[GGA-PBEsol] Ta4AlSi (space group I422), Mo substituting for Ta (MoTa), on 1 of 16 sublattice sites: substitution energy = 0.38 eV